Nb$_2$TiZrGe$_2$ (Fmm2) was studied in DFT (r2SCAN), where its atomic volume equals 17.8 Å³ per atom.
In4GaAs2Sb3 (I-4m2) was studied in PET-MAD-S 1.6 (machine-learned potential), where its atomic volume equals 31.0 Å³ per atom.
Within DFT (PBEsol), TiAlN2 (R-3m) is found to have an atomic volume of 8.9 Å³ per atom.
CoPd3Zr2Si4 (C222) was studied in DFT (PBEsol), where its atomic volume equals 14.9 Å³ per atom.
Within DFT (PBEsol), Ti3SnO (Cmcm) is found to have an atomic volume of 14.5 Å³ per atom.
Ce3Pt4Ge2Si2 (Immm) was studied in DFT (PBEsol), where its atomic volume equals 19.1 Å³ per atom.
WAl$_2$O$_6$ (P$\bar{3}$1m) was studied in PET-OMAD-S (machine-learned potential), where its atomic volume equals 9.3 Å³ per atom.
Within PET-OMAD-S+D3(BJ) (machine-learned potential), Sr3In3Sn2GeH3 (R3) is found to have an atomic volume of 21.6 Å³ per atom.